DFT results

crystal, symmetry, case, method, remark, result
tantalum diboride, P6/mmm, "Hf diffusion by exchange with a vacancy, on Ta's site, paired with a vacancy of Ta", RPBE on r²SCAN geometries, not checked against measurements; activation energies built on it missed their lab check, "E_m in the (001) plane 6.18 eV; upper bound on the barrier to 3D long-range migration, E_m 8.69 eV; energy of the highest solute–vacancy exchange transition state above the lowest-energy solute–vacancy pair 6.18 eV"
diffusion of the pair of substitutional Ag and a vacancy on Si sites along the (112)[1-10] symmetric tilt grain boundary in C11b WSi2, -, -, PBEsol, not checked against measurements, migration energy along [11-1] 3.43 eV
diffusion of the interstitial H along the Σ9 (221)[1-10] symmetric tilt grain boundary in fluorite CoSi2, -, -, PBEsol, not checked against measurements, "migration energy along [1-10] 0.67 eV; migration energy along [11-4] 0.87 eV; excess migration barrier over bulk for the easiest direction 0.37 eV; migration barrier in the easiest direction minus the bulk's, plus the segregation energy -0.31 eV"
titanium disilicide, Cmcm, "Y diffusion by exchange with a vacancy, on Ti's site, paired with a vacancy of Ti, axes a < c < b", r2SCAN, not checked against measurements; an upper bound; activation energies built on it missed their lab check, "E_m in the (010) plane 5.64 eV; upper bound on the barrier to 3D long-range migration, E_m 6.54 eV; energy of the highest solute–vacancy exchange transition state above the lowest-energy solute–vacancy pair 4.87 eV"
diffusion of the pair of substitutional S and a vacancy on Ir sites along the Σ5 (310)[001] symmetric tilt grain boundary in CsCl-type IrAl, -, -, RPBE, not checked against measurements; a lower path may exist, migration energy along [001] 2.23 eV
interstitial diffusion of O along the (110) twin boundary of MnP-type NiSi, -, -, r2SCAN, not checked against measurements; some host atoms leave their sites in the lowest form, "migration energy along [001] 1.21 eV; migration energy along [1-10] 1.21 eV; excess migration barrier over bulk for the easiest direction 0.64 eV; migration barrier in the easiest direction minus the bulk's, plus the segregation energy -0.12 eV"
VN, P-6m2, Li migration by the interstitial mechanism, PBEsol on r²SCAN geometries, not checked against measurements; a structure wasn't relaxed in its final electronic state, "migration energy along [001] 3.76 eV; upper bound on the barrier to 3D long-range migration, E_m 4.68 eV; highest saddle-point energy along the Li diffusion path relative to bulk Li 7.09 eV"
zinc-blende GaAs, F-43m, "Ag migration by the interstitial mechanism, path: the lowest for long-range travel, charge +1", r2SCAN, -, activation energy for migration 0.27 eV
diniobium nitride, P-31m, Cd interstitial migration, optB86b-vdW on r²SCAN geometries, not checked against measurements, "E_m in the (001) plane 1.36 eV; upper bound on the barrier to 3D long-range migration, E_m 3.02 eV; highest saddle-point energy along the Cd diffusion path relative to bulk Cd 8.61 eV"
wurtzite zinc(II) oxide, P63mc, "Pd interstitial migration, path: the lowest for long-range travel, charge 0", r2SCAN, not checked against measurements, activation energy for migration 0.90 eV
diffusion of the pair of substitutional P and a vacancy on Si sites along the (112)[1-10] symmetric tilt grain boundary in C11b MoSi2, -, -, r2SCAN, not checked against measurements, "migration energy along [1-10] 1.79 eV; migration energy along [11-1] 2.52 eV; excess migration barrier over bulk for the easiest direction 0.94 eV; migration barrier in the easiest direction minus the bulk's, plus the segregation energy -0.96 eV"
titanium monosilicide, Pnma, "Co interstitial migration, axes b < c < a", PBEsol on r²SCAN geometries, not checked against measurements, migration energy along [010] 1.82 eV; barrier to long-range 3D migration 2.13 eV; highest saddle-point energy along the Co diffusion path relative to bulk Co 3.23 eV
molybdenum monocarbide, P-6m2, Ta interstitial migration, PBEsol on r²SCAN geometries, not checked against measurements; a lower path may be missing, "E_m in the (001) plane 4.34 eV; upper bound on the barrier to 3D long-range migration, E_m 4.44 eV; highest saddle-point energy along the Ta diffusion path relative to bulk Ta 12.63 eV; diffusion barrier between interstitial sites, excluding paths that rest on a host atom's site 3.91 eV"
diffusion of the interstitial H along the coincidence interface of Si-terminated CoSi2(111) with Ti(0001), -, "matched at 7:12 surface cells, rotated by 10.9°, Ti strained by -2.2% and -2.2%", RPBE, the same calculation in r2SCAN missed its lab check; an idealized interface; the defect probably lies lower away from the interface; not relaxed in its magnetic state; the interface was relaxed in a higher electronic state, "migration energy along [-101] 0.86 eV; migration energy along [1-21] 0.86 eV; excess migration barrier over bulk for the easiest direction 0.65 eV; migration barrier in the easiest direction minus the bulk's, plus the segregation energy -0.72 eV"
hafnium, P63/mmc, "Ta diffusion by exchange with a vacancy, on Hf's site, paired with a vacancy of Hf", r2SCAN, not checked against measurements, "E_m in the (001) plane 1.10 eV; upper bound on the barrier to 3D long-range migration, E_m 1.22 eV; energy of the highest solute–vacancy exchange transition state above the lowest-energy solute–vacancy pair 1.10 eV; E_b(solute–vacancy), with E_b > 0 for attraction 0.10 eV"
tungsten semicarbide, P-31m, "Fe diffusion by exchange with a vacancy, on W's site, paired with a vacancy of W", RPBE on r²SCAN geometries, not checked against measurements; activation energies built on it missed their lab check, "migration energy along [001] 2.66 eV; upper bound on the barrier to 3D long-range migration, E_m 2.72 eV; energy of the highest solute–vacancy exchange transition state above the lowest-energy solute–vacancy pair 1.65 eV"
dinickel silicide, Pnma, "Ti diffusion by exchange with a vacancy, on Ni's site, paired with a vacancy of Ni, axes b < a < c", PBEsol on r²SCAN geometries, not checked against measurements; activation energies built on it missed their lab check, "migration energy along [010] 1.75 eV; upper-bound migration barrier for diffusion in the (100) plane 1.83 eV; upper bound on the barrier to 3D long-range migration, E_m 1.95 eV; energy of the highest solute–vacancy exchange transition state above the lowest-energy solute–vacancy pair 1.19 eV"
divanadium nitride, P-31m, "Rh diffusion by exchange with a vacancy, on V's site, paired with a vacancy of V", optB86b-vdW on r²SCAN geometries, not checked against measurements; activation energies built on it missed their lab check, "E_m in the (001) plane 2.69 eV; upper bound on the barrier to 3D long-range migration, E_m 2.81 eV; energy of the highest solute–vacancy exchange transition state above the lowest-energy solute–vacancy pair 1.89 eV"
tantalum disilicide, P6222, "Rh diffusion by exchange with a vacancy, on Si's site, paired with a vacancy of Si", RPBE on r²SCAN geometries, not checked against measurements; activation energies built on it missed their lab check, "migration energy along [001] 0.88 eV; upper bound on the barrier to 3D long-range migration, E_m 1.23 eV; energy of the highest solute–vacancy exchange transition state above the lowest-energy solute–vacancy pair 0.76 eV"
RuAl, Pm-3m, "Ca migration by the vacancy mechanism, on Ru's site, paired with a vacancy of Ru", optB86b-vdW on r²SCAN geometries, not checked against measurements; an upper bound; activation energies built on it missed their lab check, barrier to long-range 3D migration 2.16 eV; energy of the highest solute–vacancy exchange transition state above the lowest-energy solute–vacancy pair 0.84 eV
Ni, Fm-3m, "Zr migration by the vacancy mechanism, path: the lowest for long-range travel, on Ni's site, paired with a vacancy of Ni", RPBE, -, activation energy for migration 1.17 eV
tantalum mononitride, P-6m2, "Pd diffusion by exchange with a vacancy, on N's site, paired with a vacancy of N", r2SCAN, not checked against measurements; activation energies built on it missed their lab check, "E_m in the (001) plane 4.07 eV; upper bound on the barrier to 3D long-range migration, E_m 4.70 eV; energy of the highest solute–vacancy exchange transition state above the lowest-energy solute–vacancy pair 1.01 eV"
Au, Fm-3m, "Au migration by the vacancy mechanism, self-diffusion", RPBE on r²SCAN geometries, not checked against measurements, barrier to long-range 3D migration 0.48 eV
rhodium aluminide, Pm-3m, "Ni diffusion by exchange with a vacancy, on Al's site, paired with a vacancy of Al", RPBE on r²SCAN geometries, not checked against measurements; activation energies built on it missed their lab check, barrier to long-range 3D migration 2.56 eV; energy of the highest solute–vacancy exchange transition state above the lowest-energy solute–vacancy pair 2.56 eV
trinickel silicide, Pm-3m, Cu interstitial migration, PBEsol on r²SCAN geometries, not checked against measurements, "E_m in the (100) plane 0.40 eV; barrier to long-range 3D migration 1.31 eV; highest saddle-point energy along the Cu diffusion path relative to bulk Cu 4.41 eV; E_int − E_min, with E_int for the true interstitial and E_min for the lowest-energy form, on a host site 0.25 eV; diffusion barrier between interstitial sites, excluding paths that rest on a host atom's site 1.09 eV"
vanadium aluminum carbide, P63/mmc, "Mn diffusion by exchange with a vacancy, on Al's site, paired with a vacancy of Al", r2SCAN, not checked against measurements; activation energies built on it missed their lab check, E_m in the (001) plane 0.97 eV; energy of the highest solute–vacancy exchange transition state above the lowest-energy solute–vacancy pair 0.97 eV
Ti2AlN, P63/mmc, Ag migration by the interstitial mechanism, optB86b-vdW on r²SCAN geometries, not checked against measurements, "E_m in the (001) plane 0.17 eV; upper bound on the barrier to 3D long-range migration, E_m 9.58 eV; highest saddle-point energy along the Ag diffusion path relative to bulk Ag 2.57 eV"
WC, P-6m2, "In migration by the vacancy mechanism, on W's site, paired with a vacancy of W", optB86b-vdW on r²SCAN geometries, not checked against measurements; activation energies built on it missed their lab check, "E_m in the (001) plane 4.16 eV; upper bound on the barrier to 3D long-range migration, E_m 4.16 eV; energy of the highest solute–vacancy exchange transition state above the lowest-energy solute–vacancy pair 1.66 eV"
N3Nb4, I4/mmm, "Re diffusion by exchange with a vacancy, on Nb's site, paired with a vacancy of Nb", r2SCAN, not checked against measurements; activation energies built on it missed their lab check, "E_m in the (001) plane 3.75 eV; upper bound on the barrier to 3D long-range migration, E_m 4.75 eV; energy of the highest solute–vacancy exchange transition state above the lowest-energy solute–vacancy pair 3.75 eV"
Ta2C, P-3m1, "Ge migration by the vacancy mechanism, on Ta's site, paired with a vacancy of Ta", optB86b-vdW on r²SCAN geometries, not checked against measurements; activation energies built on it missed their lab check, "E_m in the (001) plane 4.27 eV; upper bound on the barrier to 3D long-range migration, E_m 5.72 eV; energy of the highest solute–vacancy exchange transition state above the lowest-energy solute–vacancy pair 4.27 eV"
TiAlN2, I41/amd, "Rh migration by the vacancy mechanism, an ordered alloy, on N's site, paired with a vacancy of N", PBEsol on r²SCAN geometries, not checked against measurements; activation energies built on it missed their lab check, barrier to long-range 3D migration 3.54 eV; energy of the highest solute–vacancy exchange transition state above the lowest-energy solute–vacancy pair 0.85 eV
zirconium disilicide, Cmcm, "Rh interstitial migration, axes c < a < b", PBEsol on r²SCAN geometries, not checked against measurements, "migration energy along [100] 3.01 eV; E_m in the (010) plane 3.11 eV; upper bound on the barrier to 3D long-range migration, E_m 5.68 eV; highest saddle-point energy along the Rh diffusion path relative to bulk Rh 1.86 eV"